Calculated properties

rev-vdW-DF2 gives SiH3Cl adsorbed on Si-terminated RhSi(011) (MnP type, axes b < a < c) carrying 20.2 preadsorbed Rh per nm² (periodic surface cell of 1.58 square nanometres) (remark: this method missed its lab check on clean surfaces; an adsorbed state may be short-lived; it may split as it lands) a ΔE_ads (negative for stable adsorption) of -0.67 eV.

RPBE//rev-vdW-DF2 predicts that SiH3N(CH3)2 adsorbed on the Si-terminated C54-TiSi2(111) surface precovered with 8.8 Si atoms/nm² (periodic surface cell of 1.36 square nanometres) (remark: the same calculation in rev-vdW-DF2 missed its lab check on clean surfaces) has a ΔE_ads (negative for stable adsorption) of 0.19 eV.

ωB97M-V//r2SCAN+rVV10 predicts that SiH2(NHtBu)2 adsorbed on bare bixbyite In2O3(111) (undissociated, 0.56 molecules/nm²) (remark: not checked against measurements; at best metastable, as a reacted form is lower in r2SCAN+rVV10) has a binding energy to the surface (negative if bound) of -2.13 eV.

HSE06-D3//r2SCAN+rVV10 gives SiH2(NHtBu)2 adsorbed on GaN(0001), with NH2 on three in four of the top Ga atoms and NH3 on the rest (undissociated, 0.95 molecules/nm²) (remark: not checked against measurements; the slab has an unscreened polarization field) a binding energy to the surface (negative if bound) of -0.82 eV.

RPBE//rev-vdW-DF2 predicts that RuCl2(CO)3 adsorbed on Ru/Si-terminated CsCl-type RuSi(110) precovered with 6.2 CH3 per nm² (periodic surface cell of 0.97 square nanometres) (remark: the same calculation in rev-vdW-DF2 missed its lab check on clean surfaces; the surface itself rearranges; the layer rearranges into a higher form than its reference, and a lower one may exist; an adsorbed state may be short-lived) has a ΔE_ads (negative for stable adsorption) of 1.74 eV and an E_ads − E_ads(clean surface), positive if weaker of 2.91 eV.

rev-vdW-DF2//r2SCAN+rVV10 gives acetylacetone (enol) adsorbed on AlN(0001), with three F for every four top Al atoms (undissociated, 1.00 molecules/nm²) (remark: not checked against measurements; the slab has an unscreened polarization field; a bond of the surface opens) a binding energy to the surface (negative if bound) of -3.49 eV.

rev-vdW-DF2 predicts that WCl6 adsorbate on tetragonal WSi2(112) (Si termination) precovered with N(CH3)2 at 3.2 nm⁻² (periodic surface cell of 1.24 square nanometres) (remark: this method missed its lab check on clean surfaces; it may split as it lands) has a ΔE_ads (negative for stable adsorption) of -2.14 eV.

rev-vdW-DF2 predicts that BH3 adsorbed on Ru(0001) precovered with 6.9 Cl per nm² (1.02 nm² cell) (remark: this method missed its lab check on clean surfaces) has a ΔE_ads (negative for stable adsorption) of -1.58 eV and an E_ads − E_ads(clean surface), positive if weaker of 1.42 eV.

rev-vdW-DF2 gives N2H4 adsorbed on (111)-oriented rhodium after prior adsorption of 1.9 C₅H₅ groups per nm² (periodic surface cell of 1.57 square nanometres) (remark: this method missed its lab check on clean surfaces) a ΔE_ads (negative for stable adsorption) of -1.21 eV.

RPBE-D3//r2SCAN+rVV10 predicts that MoCl5 adsorbed on Si0.5Ge0.5(100), with OH on each dimer's Si and H on its Ge, on alternate sides of the row (coverage 0.82 per nm², intact) (remark: not checked against measurements; the gap nearly closes, so it's sensitive to the cell and method; one random arrangement of the alloy) has a binding energy to the surface (negative if bound) of -1.48 eV.

RPBE-D3//r2SCAN+rVV10 predicts that SiMe3Cl adsorbed on fluorinated rutile GeO2(110), with 5.6 terminal F and 5.6 bridging F per nm² (undissociated, 0.93 molecules/nm²) (remark: not checked against measurements; depends on the slab's thickness) has a binding energy to the surface (negative if bound) of -0.39 eV.

r2SCAN+rVV10//rev-vdW-DF2 predicts that MoO2Cl2 on Si-terminated Mo3Si(110) with a preadsorbed N(CH3)2 density of 3.7 × 10¹⁴ cm⁻² (periodic surface cell of 1.35 square nanometres) (remark: the same calculation in rev-vdW-DF2 missed its lab check on clean surfaces; the layer rearranges into a higher form than its reference, and a lower one may exist; the search may have missed a lower arrangement of the layer) has a ΔE_ads (negative for stable adsorption) of -3.06 eV.

rev-vdW-DF2 gives CH3C(CH3)NH on the mixed hafnium/nitrogen-terminated HfN (100) surface (remark: this method missed its lab check) a ΔE_ads (negative for stable adsorption) of -1.78 eV and an E_form (ref. CH4(g), NH3(g), H2(g)) of 1.35 eV.

rev-vdW-DF2//r2SCAN+rVV10 gives CH4 adsorbed on bare tetragonal SrTiO3(001) with TiO2 termination (undissociated, 0.83 molecules/nm²) (remark: the real surface's reconstruction is left out) a binding energy to the surface (negative if bound) of -0.19 eV.

optB88-vdW//rev-vdW-DF2 gives CoCp(CO)2 adsorbed on Si-terminated CoSi2(111) precovered with 2.7 N(CH3)2 per nm² (periodic surface cell of 1.49 square nanometres) (remark: the same calculation in rev-vdW-DF2 missed its lab check on clean surfaces) a ΔE_ads (negative for stable adsorption) of -1.32 eV and an E_ads − E_ads(clean surface), positive if weaker of 0.00 eV.

rev-vdW-DF2 gives HCl adsorbed on Si-terminated NbSi2(10-12) precovered with 13.7 O per nm² (1.53 nm² cell) (remark: this method missed its lab check on clean surfaces; the surface itself rearranges; the layer rearranges into a lower form than its reference; an adsorbed state may be short-lived; only a state on top of the layer, and a chemisorbed one may have been missed; may include a further rebuilding of the surface) a ΔE_ads (negative for stable adsorption) of -0.25 eV.